NiPd(BO3)2 [No. 148], temperature: 300 by r²SCAN+U → 4-phonon to total scattering rate ratio τ_4ph⁻¹/τ_tot⁻¹ for heat-carrying modes (phonon BTE, r2SCAN+U, 300 K) 3.2 %, mean free path at which the normalized cumulative κph reaches 0.5 at 300 K in r²SCAN+U BTE calculations 82.6 nm, enhancement of lattice thermal conductivity by isotopic purification at 300 K (r2SCAN+U) 3.3 %
Ta2V4O9 [No. 165], temperature: 300, grain: 50 by r²SCAN+U → 4-phonon to total scattering rate ratio τ_4ph⁻¹/τ_tot⁻¹ for heat-carrying modes (phonon BTE, r2SCAN+U, 300 K) 4.4 %, mean free path at which the normalized cumulative κph reaches 0.5 at 300 K in r²SCAN+U BTE calculations 137.0 nm, ratio of polycrystalline (50 nm grains) to single-crystal lattice thermal conductivity at 300 K in r2SCAN+U 35 %
Y2NiGeO6 [No. 14], temperature: 300 by r²SCAN+U → 4-phonon to total scattering rate ratio τ_4ph⁻¹/τ_tot⁻¹ for heat-carrying modes (phonon BTE, r2SCAN+U, 300 K) 4.5 %, mean free path at which the normalized cumulative κph reaches 0.5 at 300 K in r²SCAN+U BTE calculations 47.2 nm
Mg3VO4 [No. 221], temperature: 300, grain: 20 by r²SCAN+U → 4-phonon to total scattering rate ratio τ_4ph⁻¹/τ_tot⁻¹ for heat-carrying modes (phonon BTE, r2SCAN+U, 300 K) 8.2 %, mean free path at which the normalized cumulative κph reaches 0.5 at 300 K in r²SCAN+U BTE calculations 85.7 nm
delafossite CuAlO2 [No. 166], temperature: 300 by r²SCAN+U → 4-phonon to total scattering rate ratio τ_4ph⁻¹/τ_tot⁻¹ for heat-carrying modes (phonon BTE, r2SCAN+U, 300 K) 10.9 %, mean free path at which the normalized cumulative κph reaches 0.5 at 300 K in r²SCAN+U BTE calculations 68.3 nm
CdNpO4 [No. 65], temperature: 300 by r²SCAN+U → 4-phonon to total scattering rate ratio τ_4ph⁻¹/τ_tot⁻¹ for heat-carrying modes (phonon BTE, r2SCAN+U, 300 K) 9.0 %, mean free path at which the normalized cumulative κph reaches 0.5 at 300 K in r²SCAN+U BTE calculations 26.7 nm
triclinic perovskite BiNiO3, temperature: 300 by r²SCAN+U → 4-phonon to total scattering rate ratio τ_4ph⁻¹/τ_tot⁻¹ for heat-carrying modes (phonon BTE, r2SCAN+U, 300 K) 5.2 %, mean free path at which the normalized cumulative κph reaches 0.5 at 300 K in r²SCAN+U BTE calculations 43.9 nm
Sr4HgMn2O9 [P321], temperature: 300 by r²SCAN+U → 4-phonon to total scattering rate ratio τ_4ph⁻¹/τ_tot⁻¹ for heat-carrying modes (phonon BTE, r2SCAN+U, 300 K) 7.9 %, mean free path at which the normalized cumulative κph reaches 0.5 at 300 K in r²SCAN+U BTE calculations 19.1 nm
CrTaO4 [No. 10], temperature: 300 by r²SCAN+U → 4-phonon to total scattering rate ratio τ_4ph⁻¹/τ_tot⁻¹ for heat-carrying modes (phonon BTE, r2SCAN+U, 300 K) 8.0 %, mean free path at which the normalized cumulative κph reaches 0.5 at 300 K in r²SCAN+U BTE calculations 34.1 nm
FeSbO4 [No. 109], temperature: 300 by r²SCAN+U → 4-phonon to total scattering rate ratio τ_4ph⁻¹/τ_tot⁻¹ for heat-carrying modes (phonon BTE, r2SCAN+U, 300 K) 2.8 %, mean free path at which the normalized cumulative κph reaches 0.5 at 300 K in r²SCAN+U BTE calculations 75.0 nm
FeOF [No. 31], temperature: 300, grain: 50 by r²SCAN+U → 4-phonon to total scattering rate ratio τ_4ph⁻¹/τ_tot⁻¹ for heat-carrying modes (phonon BTE, r2SCAN+U, 300 K) 7.6 %, mean free path at which the normalized cumulative κph reaches 0.5 at 300 K in r²SCAN+U BTE calculations 10.5 nm, ratio of polycrystalline (50 nm grains) to single-crystal lattice thermal conductivity at 300 K in r2SCAN+U 72 %
Mn4B6O13 [No. 217], temperature: 300 by r²SCAN+U → 4-phonon to total scattering rate ratio τ_4ph⁻¹/τ_tot⁻¹ for heat-carrying modes (phonon BTE, r2SCAN+U, 300 K) 5.0 %, mean free path at which the normalized cumulative κph reaches 0.5 at 300 K in r²SCAN+U BTE calculations 136.0 nm
Fe2F7 [No. 74], temperature: 300 by r²SCAN+U → 4-phonon to total scattering rate ratio τ_4ph⁻¹/τ_tot⁻¹ for heat-carrying modes (phonon BTE, r2SCAN+U, 300 K) 32.0 %, mean free path at which the normalized cumulative κph reaches 0.5 at 300 K in r²SCAN+U BTE calculations 4.5 nm
Mg9Ni16O32 [R3], temperature: 300 by r²SCAN+U → 4-phonon to total scattering rate ratio τ_4ph⁻¹/τ_tot⁻¹ for heat-carrying modes (phonon BTE, r2SCAN+U, 300 K) 2.4 %, mean free path at which the normalized cumulative κph reaches 0.5 at 300 K in r²SCAN+U BTE calculations 69.8 nm
Mn3Ta2O8 [C2/c], temperature: 300 by r²SCAN+U → 4-phonon to total scattering rate ratio τ_4ph⁻¹/τ_tot⁻¹ for heat-carrying modes (phonon BTE, r2SCAN+U, 300 K) 7.2 %, mean free path at which the normalized cumulative κph reaches 0.5 at 300 K in r²SCAN+U BTE calculations 23.9 nm
Er3Ni2Sb3O14 [No. 5], temperature: 300 by r²SCAN+U → 4-phonon to total scattering rate ratio τ_4ph⁻¹/τ_tot⁻¹ for heat-carrying modes (phonon BTE, r2SCAN+U, 300 K) 11.5 %, mean free path at which the normalized cumulative κph reaches 0.5 at 300 K in r²SCAN+U BTE calculations 35.7 nm
Ni2FeF6 [P42/mnm], temperature: 300 by r²SCAN+U → 4-phonon to total scattering rate ratio τ_4ph⁻¹/τ_tot⁻¹ for heat-carrying modes (phonon BTE, r2SCAN+U, 300 K) 9.7 %, mean free path at which the normalized cumulative κph reaches 0.5 at 300 K in r²SCAN+U BTE calculations 23.2 nm
VBrF2 [No. 12], temperature: 300 by r²SCAN+U+rVV10 → 4-phonon to total scattering rate ratio τ_4ph⁻¹/τ_tot⁻¹ for heat-carrying modes (phonon BTE, r2SCAN+U, 300 K) 13.0 %, mean free path at which the normalized cumulative κph reaches 0.5 at 300 K in r²SCAN+U BTE calculations 19.8 nm
CoMn2O3 [No. 131], temperature: 300 by r²SCAN+U → 4-phonon to total scattering rate ratio τ_4ph⁻¹/τ_tot⁻¹ for heat-carrying modes (phonon BTE, r2SCAN+U, 300 K) 23.1 %, mean free path at which the normalized cumulative κph reaches 0.5 at 300 K in r²SCAN+U BTE calculations 31.9 nm
NiSiO3 [No. 148], temperature: 300 by r²SCAN+U → 4-phonon to total scattering rate ratio τ_4ph⁻¹/τ_tot⁻¹ for heat-carrying modes (phonon BTE, r2SCAN+U, 300 K) 3.0 %, mean free path at which the normalized cumulative κph reaches 0.5 at 300 K in r²SCAN+U BTE calculations 72.1 nm
NiCr2O7 [No. 63], temperature: 300 by r²SCAN+U → 4-phonon to total scattering rate ratio τ_4ph⁻¹/τ_tot⁻¹ for heat-carrying modes (phonon BTE, r2SCAN+U, 300 K) 38.4 %, mean free path at which the normalized cumulative κph reaches 0.5 at 300 K in r²SCAN+U BTE calculations 2.8 nm
α-NaVO2, temperature: 300 by r²SCAN+U → 4-phonon to total scattering rate ratio τ_4ph⁻¹/τ_tot⁻¹ for heat-carrying modes (phonon BTE, r2SCAN+U, 300 K) 5.2 %, mean free path at which the normalized cumulative κph reaches 0.5 at 300 K in r²SCAN+U BTE calculations 14.8 nm
Ba2CuTaO6 [Fm-3m], temperature: 300 by r²SCAN+U → 4-phonon to total scattering rate ratio τ_4ph⁻¹/τ_tot⁻¹ for heat-carrying modes (phonon BTE, r2SCAN+U, 300 K) 5.0 %, mean free path at which the normalized cumulative κph reaches 0.5 at 300 K in r²SCAN+U BTE calculations 35.1 nm
SrCu10O6 [C222] by r²SCAN+U → 4-phonon to total scattering rate ratio τ_4ph⁻¹/τ_tot⁻¹ for heat-carrying modes (phonon BTE, r2SCAN+U, 300 K) 21.8 %